Calculated properties

Crystal & Case & Theory & Remark & Result \\
\hline
one Li atom on free-standing monolayer 1T-ZrS2 with two S vacancies, one in each face and as close as they can be & where it lands, in a periodic sheet of 46 atoms & HSE06+rVV10 on r2SCAN+rVV10 geometries & the spin state depends on the k-mesh & ε_HOMO relative to E_vac on the atom's side -4.81 eV; lowest unoccupied molecular orbital (LUMO) energy with respect to the vacuum on the atom's side of the sheet -4.46 eV \\
one Sn atom on free-standing monolayer h-BN with a six-atom hole (one ring) whose 6 rim atoms each carry one H & where it lands, in a periodic sheet of 72 atoms & r2SCAN+rVV10 & - & ε_HOMO relative to E_vac on the atom's side -4.02 eV; lowest unoccupied molecular orbital (LUMO) energy with respect to the vacuum on the atom's side of the sheet -2.26 eV \\
V/1H-MoSe₂ free-standing monolayer with one Se2 double vacancy, both Se atoms of a column removed (one V atom) & adsorption configuration, supercell of 79 atoms excluding the adatom & HSE06+rVV10 on r2SCAN+rVV10 geometries & - & ε_HOMO relative to E_vac on the atom's side -5.51 eV; lowest unoccupied molecular orbital (LUMO) energy with respect to the vacuum on the atom's side of the sheet -3.98 eV \\
one rhodium atom on an unsupported 1T-phase HfSe₂ monolayer with one selenium vacancy on the upper side & as adsorbed, incident from above, supercell with 47 atoms in the sheet & HSE06+rVV10 on r2SCAN+rVV10 geometries & the spin state depends on the k-mesh & ε_HOMO relative to E_vac on the atom's side -6.14 eV; lowest unoccupied molecular orbital (LUMO) energy with respect to the vacuum on the atom's side of the sheet -5.95 eV \\
one Fe atom on an ideal, vacancy-free hexagonal bilayer SiO₂ film (free-standing) & adsorption configuration, supercell of 84 atoms excluding the adatom & r2SCAN+rVV10 & - & ε_HOMO relative to E_vac on the atom's side -4.11 eV; lowest unoccupied molecular orbital (LUMO) energy with respect to the vacuum on the atom's side of the sheet -2.80 eV \\
Ti adatom on free-standing 1T-phase PtSe₂ monolayer with a single Pt monovacancy & as adsorbed, incident from above, supercell with 47 atoms in the sheet & HSE06+rVV10 on r2SCAN+rVV10 geometries & - & ε_HOMO relative to E_vac on the atom's side -6.03 eV; lowest unoccupied molecular orbital (LUMO) energy with respect to the vacuum on the atom's side of the sheet -4.34 eV \\
one Ta atom on free-standing monolayer 1T-PtSe2 with one Se vacancy in the upper face & where it lands from above, in a periodic sheet of 47 atoms & r2SCAN+rVV10 & - & ε_HOMO relative to E_vac on the atom's side -5.34 eV; lowest unoccupied molecular orbital (LUMO) energy with respect to the vacuum on the atom's side of the sheet -4.30 eV \\
Cu single atom + 21.8° 5/7 tilt GB (N-N bonds) in free-standing h-BN monolayer & as adsorbed, incident from above, supercell with 96 atoms in the sheet & HSE06+rVV10 on r2SCAN+rVV10 geometries & the cell has a second, opposite boundary & ε_HOMO relative to E_vac on the atom's side -4.13 eV; lowest unoccupied molecular orbital (LUMO) energy with respect to the vacuum on the atom's side of the sheet -2.28 eV \\
Bi adatom on free-standing 1T-phase PtSe₂ monolayer with a single Pt monovacancy & as adsorbed, incident from above, supercell with 47 atoms in the sheet & HSE06+rVV10 on r2SCAN+rVV10 geometries & - & ε_HOMO relative to E_vac on the atom's side -5.04 eV; lowest unoccupied molecular orbital (LUMO) energy with respect to the vacuum on the atom's side of the sheet -4.37 eV \\
one Mn atom on free-standing monolayer h-BN with a single N vacancy & where it lands from above, in a periodic sheet of 71 atoms & HSE06+rVV10 on r2SCAN+rVV10 geometries & - & ε_HOMO relative to E_vac on the atom's side -3.89 eV; lowest unoccupied molecular orbital (LUMO) energy with respect to the vacuum on the atom's side of the sheet -2.55 eV \\
one Ni atom on free-standing single-layer 1H-MoS₂ with 2 S vacancies at nearest separation across the two faces, at +4% (tensile) biaxial strain & adsorption configuration, supercell of 79 atoms excluding the adatom & HSE06+rVV10 on r2SCAN+rVV10 geometries & - & ε_HOMO relative to E_vac on the atom's side -6.00 eV; lowest unoccupied molecular orbital (LUMO) energy with respect to the vacuum on the atom's side of the sheet -4.90 eV \\
one Ca atom on free-standing monolayer h-BN with a single N vacancy & where it lands from above, in a periodic sheet of 71 atoms & r2SCAN+rVV10 & - & ε_HOMO relative to E_vac on the atom's side -3.38 eV; lowest unoccupied molecular orbital (LUMO) energy with respect to the vacuum on the atom's side of the sheet -2.36 eV \\
one Sn atom on free-standing pristine monolayer 1T-HfS2 & where it lands, in a periodic sheet of 48 atoms & r2SCAN+rVV10 & the spin state depends on the k-mesh & ε_HOMO relative to E_vac on the atom's side -4.65 eV; lowest unoccupied molecular orbital (LUMO) energy with respect to the vacuum on the atom's side of the sheet -4.56 eV \\
one Sc atom on free-standing monolayer 1H-MoSe2 with a vacancy of one Mo and all its six Se neighbours & where it lands, in a periodic sheet of 74 atoms & r2SCAN+rVV10 & - & ε_HOMO relative to E_vac on the atom's side -5.23 eV; lowest unoccupied molecular orbital (LUMO) energy with respect to the vacuum on the atom's side of the sheet -4.89 eV \\
Re/1H-WS₂ free-standing monolayer with one S2 double vacancy, both S atoms of a column removed (one Re atom) & adsorption configuration, supercell of 79 atoms excluding the adatom & r2SCAN+rVV10 & - & ε_HOMO relative to E_vac on the atom's side -5.33 eV; lowest unoccupied molecular orbital (LUMO) energy with respect to the vacuum on the atom's side of the sheet -4.20 eV \\
one potassium atom on free-standing monolayer 1H-WSe₂ with one tungsten vacancy & as adsorbed, incident from above, supercell with 80 atoms in the sheet & HSE06+rVV10 on r2SCAN+rVV10 geometries & - & ε_HOMO relative to E_vac on the atom's side -4.39 eV; lowest unoccupied molecular orbital (LUMO) energy with respect to the vacuum on the atom's side of the sheet -3.69 eV \\
free-standing pristine monolayer 1T-PtS2 & - & r2SCAN+rVV10 & - & highest occupied eigenvalue aligned to the vacuum level -6.82 eV; absolute LUMO level on the vacuum scale -4.58 eV \\
Pd adatom on freestanding h-BN (monolayer) with a Stone-Wales bond-rotation defect & as adsorbed, incident from above, supercell with 72 atoms in the sheet & HSE06+rVV10 on r2SCAN+rVV10 geometries & the atom heals the defect & ε_HOMO relative to E_vac on the atom's side -5.41 eV; lowest unoccupied molecular orbital (LUMO) energy with respect to the vacuum on the atom's side of the sheet -2.30 eV \\
one Ag atom on free-standing pristine monolayer h-BN, at 2% biaxial tension & where it lands, in a periodic sheet of 72 atoms & HSE06+rVV10 on r2SCAN+rVV10 geometries & - & ε_HOMO relative to E_vac on the atom's side -4.55 eV; lowest unoccupied molecular orbital (LUMO) energy with respect to the vacuum on the atom's side of the sheet -2.99 eV \\
Mn single atom + V_S(top) in free-standing 1H-WS₂ monolayer & as adsorbed, incident from above, supercell with 80 atoms in the sheet & r2SCAN+rVV10 & - & ε_HOMO relative to E_vac on the atom's side -5.47 eV; lowest unoccupied molecular orbital (LUMO) energy with respect to the vacuum on the atom's side of the sheet -4.08 eV \\
one rhodium atom on free-standing monolayer 1H-MoS₂ with one molybdenum vacancy & adsorption configuration, supercell of 80 atoms excluding the adatom & HSE06+rVV10 on r2SCAN+rVV10 geometries & - & ε_HOMO relative to E_vac on the atom's side -5.80 eV; lowest unoccupied molecular orbital (LUMO) energy with respect to the vacuum on the atom's side of the sheet -4.84 eV \\
Cr adatom on free-standing 1L 1H-WSe₂ with a WSe6 nanopore (one W and all six Se bonded to it absent) & adsorption configuration, supercell of 74 atoms excluding the adatom & HSE06+rVV10 on r2SCAN+rVV10 geometries & - & ε_HOMO relative to E_vac on the atom's side -5.59 eV; lowest unoccupied molecular orbital (LUMO) energy with respect to the vacuum on the atom's side of the sheet -4.87 eV \\
one Pd atom on free-standing monolayer 1H-MoTe2 with two Te vacancies, one in each face and as close as they can be & where it lands, in a periodic sheet of 61 atoms & HSE06+rVV10 on r2SCAN+rVV10 geometries & - & ε_HOMO relative to E_vac on the atom's side -5.25 eV; lowest unoccupied molecular orbital (LUMO) energy with respect to the vacuum on the atom's side of the sheet -3.78 eV \\
one Nb atom on free-standing monolayer 1T-PtSe2 with one Se vacancy in the upper face & where it lands from above, in a periodic sheet of 47 atoms & r2SCAN+rVV10 & - & ε_HOMO relative to E_vac on the atom's side -5.36 eV; lowest unoccupied molecular orbital (LUMO) energy with respect to the vacuum on the atom's side of the sheet -4.27 eV \\